Simulation summary

Ag1 Al7 (P2/m) by r²SCAN → average DOS within approximately ±0.2 eV of the Fermi level 0.369 states/eV per atom
Hf1 S2 (R-3m) by rVV10 → relative energy (octahedral 1T polymorph taken as zero) 8.78 meV/atom
As1 La1 Mn1 O6 (P312) by r²SCAN → lowest zone-centre optic mode frequency (negative when imaginary) 119.9 cm^-1
ordered MgS0.25Se0.25Te0.5 (R3m) by rMS-RPBEl → calculated smallest valence-to-conduction band gap at the same k-point 2.246 eV
Ag1 Au1 Zn2 Zr2 (P-6m2), pressurized to 5 GPa by HISS (remark: without LO-TO splitting) → highest-frequency Γ mode without LO–TO splitting 255 cm^-1
Al2 O8 P1 Ta1 (Cmmm) by r²SCAN → lowest zone-centre optic mode frequency (negative when imaginary) -115.7 cm^-1, direction-averaged optical dielectric constant 3.977, long-wavelength refractive index n∞ averaged over polarisation directions 1.994
ordered Ga0.25Al0.75As (Pm) by PET-OMAD-S (machine-learned potential) → Hill-averaged shear modulus GH 35.36 GPa, E_VRH 90.53 GPa, ν (Hill average) 0.280, Vickers hardness (empirical model) 5.339 GPa, longitudinal wave velocity of the polycrystalline aggregate 5.322 km/s, polycrystalline transverse sound velocity 2.941 km/s
Ge2 Mo5 V1 (P-4m2) by MS-B86bl → enthalpy of formation -0.26 eV atom⁻¹